First-principles data

1. MoHf2N3 in P-3m1: PET-MAD-S 1.6 (machine-learned potential) elastic constant C44 173.6 GPa, Poisson's ratio (Hill average) 0.326, longitudinal speed of sound in a polycrystal 5.490 km/s, transverse speed of sound in a polycrystal 2.787 km/s, elastic Debye temperature 416.4 K
2. ordered InTe0.5S0.5 in R-3m: SevenNet-0 (machine-learned potential) elastic constant C44 10.87 GPa, Poisson's ratio (Hill average) 0.450, longitudinal speed of sound in a polycrystal 3.104 km/s, transverse speed of sound in a polycrystal 0.939 km/s, elastic Debye temperature 105.9 K
3. ordered NiGe0.25Si0.75 in R3: PET-OMat-S (machine-learned potential) elastic constant C44 25.14 GPa
4. ordered In0.8Ga0.2As0.4Sb0.6 in I-4m2: SevenNet-0 (machine-learned potential) elastic constant C44 16.74 GPa
5. CuPt-type In0.5Al0.5P: PET-MAD-S 1.6 (machine-learned potential) elastic constant C44 32.51 GPa, Poisson's ratio (Hill average) 0.282, Vickers hardness (empirical estimate) 5.493 GPa, longitudinal speed of sound in a polycrystal 5.707 km/s, transverse speed of sound in a polycrystal 3.147 km/s, elastic Debye temperature 367.0 K
6. copper in Fm-3m: PBEsol elastic constant C44 91.97 GPa, Poisson's ratio (Hill average) 0.342, longitudinal speed of sound in a polycrystal 5.146 km/s, transverse speed of sound in a polycrystal 2.521 km/s, elastic Debye temperature 374.2 K [experiment: C44 = 75.4 GPa (single crystal, 298 K, adiabatic), Poisson's ratio = 0.343 (rolled), longitudinal speed of sound = 4760 m/s (298 K, annealed), transverse speed of sound = 2325 m/s (293 K), Debye temperature = 315 K (fcc, mean value)]
7. PbTaS2 in P63/mmc: LDA elastic constant C44 7.31 GPa, Poisson's ratio (Hill average) 0.344
8. Mo3Al in Fm-3m: PBE elastic constant C44 100.8 GPa, Poisson's ratio (Hill average) 0.365, longitudinal speed of sound in a polycrystal 5.971 km/s, transverse speed of sound in a polycrystal 2.756 km/s, elastic Debye temperature 370.6 K
9. Al2InP3 in I-4m2: GFN1-xTB (tight binding) elastic constant C44 39.93 GPa
10. Al8Cu2RhTi in P422: SevenNet-0 (machine-learned potential) (remark: doubtful: it relaxed to a cell whose proportions differ from the given one's by over 8%) elastic constant C44 13.46 GPa, Poisson's ratio (Hill average) 0.449, longitudinal speed of sound in a polycrystal 5.172 km/s, transverse speed of sound in a polycrystal 1.577 km/s, elastic Debye temperature 213.9 K
11. Ni2RuGe6 in P-3m1: LDA elastic constant C44 30.65 GPa, Poisson's ratio (Hill average) 0.399, longitudinal speed of sound in a polycrystal 4.732 km/s, transverse speed of sound in a polycrystal 1.939 km/s, elastic Debye temperature 262.1 K
12. Bi2AuNiMn2 in R3m: PET-OMat-S (machine-learned potential) elastic constant C44 24.46 GPa
13. ZnCdMgS3 in P3m1: MACE-MPA-0 (machine-learned potential) elastic constant C44 16.19 GPa, Poisson's ratio (Hill average) 0.341, longitudinal speed of sound in a polycrystal 4.847 km/s, transverse speed of sound in a polycrystal 2.381 km/s, elastic Debye temperature 279.1 K
14. B2 AuLu, constrained to the YAu lattice: PBEsol elastic constant C44 36.84 GPa, Poisson's ratio (Hill average) 0.311, longitudinal speed of sound in a polycrystal 3.030 km/s, transverse speed of sound in a polycrystal 1.587 km/s, elastic Debye temperature 187.6 K
15. ordered In0.75Al0.25Sb0.25As0.75 in P3m1: PBE+D3 elastic constant C44 20.84 GPa, Poisson's ratio (Hill average) 0.294, Vickers hardness (empirical estimate) 3.656 GPa, longitudinal speed of sound in a polycrystal 4.040 km/s, transverse speed of sound in a polycrystal 2.181 km/s, elastic Debye temperature 235.2 K
16. GeSSe in P3m1: LDA elastic constant C44 11.96 GPa
17. ordered Ge0.2Si0.8C in I-4m2: PET-MAD-S 1.6 (machine-learned potential) elastic constant C44 224.7 GPa, Poisson's ratio (Hill average) 0.169, Vickers hardness (empirical estimate) 25.83 GPa, longitudinal speed of sound in a polycrystal 10.60 km/s, transverse speed of sound in a polycrystal 6.693 km/s, elastic Debye temperature 996.5 K
18. body-centered cubic sodium: PBE elastic constant C44 6.10 GPa, Poisson's ratio (Hill average) 0.341 [experiment: C44 = 4.34 GPa (bcc, single crystal, 299 K, adiabatic), Poisson's ratio = 0.342 (bcc)]
19. InBAs2 in P-4m2: PBE elastic constant C44 50.96 GPa, Poisson's ratio (Hill average) 0.264, Vickers hardness (empirical estimate) 6.247 GPa, longitudinal speed of sound in a polycrystal 4.853 km/s, transverse speed of sound in a polycrystal 2.748 km/s, elastic Debye temperature 330.4 K
20. GaNbCGe in R3m: PET-OMAD-S (machine-learned potential) elastic constant C44 6.20 GPa
21. Ta4CN in P31m: SevenNet-0 (machine-learned potential) elastic constant C44 81.04 GPa
22. Al2PAs in R3m: GFN1-xTB (tight binding) elastic constant C44 29.42 GPa, Poisson's ratio (Hill average) 0.290, Vickers hardness (empirical estimate) 5.071 GPa, longitudinal speed of sound in a polycrystal 6.056 km/s, transverse speed of sound in a polycrystal 3.294 km/s, elastic Debye temperature 393.8 K
23. NaCl-type scandium monosulfide: LDA elastic constant C44 38.15 GPa, Poisson's ratio (Hill average) 0.272, longitudinal speed of sound in a polycrystal 7.286 km/s, transverse speed of sound in a polycrystal 4.078 km/s, elastic Debye temperature 530.3 K
24. Ga2In4PSb5 in P3m1: PET-OMAD-S (machine-learned potential) elastic constant C44 18.64 GPa